crystal	symmetry	functional	G-modulus [GPa]	Young modulus [GPa]	lateral contraction ratio ν	theoretical density [g/cm³]	bulk modulus [GPa]	elastic anisotropy index Aᵁ
Cu3Ga	P63/mmc	r²SCAN	51.6	139	0.35	8.91	150	0.29
Cu(O2)F	C2221	r2SCAN+rVV10	37.1	95.3	0.29	4.66	56.7	5.8